First-principles data

MnV3(PO4)4 [Pm]
functional: DFT (r2SCAN)
site moments (Mn): 3.68 μB

monoclinic Ca2CoReO6 [P2_1/c]
functional: r²SCAN+U
site moments (Co): 2.57 μB
site moments (Re): -0.40 μB